Computed values

triclinic ordered NbBr1.5Cl2.5 (P1) was studied in PBE+D3(BJ), where its density equals 3.812 g/cm³, its mean distance to the nearest neighbour equals 2.439 Å, its lattice constant a equals 6.876 Å, its lattice constant b equals 6.879 Å, its lattice constant c equals 7.223 Å and its mean distance from Cl to its nearest neighbour equals 2.450 Å.
Within GGA-PBEsol, the (10-10) trigonal IrCo3Ru2 surface (P-3m1) (6.8 Å thick layer) is found to have a calculated band gap of 0.00 eV.
Within PBE+D3(BJ), hexagonal AlGa2B3N3As3 (P-62m) is found to have a calculated band gap of 0.54 eV.
Within vdW-DF-C09, Nb_Sn in monoclinic ZrSnSe4 (P2/m) (1 out of 4) (remark: doubtful: it includes the strain energy of another functional's geometry) is found to have a substitution energy of -1.72 eV.
Within r²SCAN, Br_Cl[0] in a sheet of ordered TiNCl0.5Br0.5 (24-atom host supercell) (remark: doubtful) is found to have an electron affinity of 5.62 eV.
trigonal Co3NiAg4Cu8 (P3m1) was studied in GGA-PBEsol, where its volume equals 12.6 Å³/atom.
Within GGA-PBEsol, a (10-10)-oriented slab of NiTe (slab thickness of about 14 Å) is found to have a density of states within about 0.2 eV of the Fermi level of 0.609 states/eV per atom.
monoclinic Pd2Ni3Ir3Si8 (Cm) was studied in MACE-MPA-0 (machine-learned potential), where its formation energy equals -0.59 eV/atom.
Ba2TiNbO6 (P4/mmm) was studied in MACE-MPA-0 (machine-learned potential), where its formation energy equals -3.08 eV/atom.
Within GGA-PBE, cubic ZnNiCr4Se8 (F-43m) (remark: doubtful) is found to have a density of states within about 0.4 eV of the Fermi level of 0.398 states/eV per atom, a spin polarisation near the Fermi level of 74.03 %, a largest spin moment on one atom of 2.878 μB and an energy of mixing from NiCr2Se4 and ZnCr2Se4 in the Fd-3m structure of 9.355 meV/atom.
Within revPBE+D3(BJ), V_Ba[0] in tetragonal BaCa2PbO (P4/mmm) (30-atom supercell, elemental reference states) is found to have a formation energy of 2.22 eV.
A two-dimensional structure of rhombohedral InTe (R3m) (number of layers: 2) was studied in LDA (remark: doubtful), where its electron affinity equals 4.20 eV.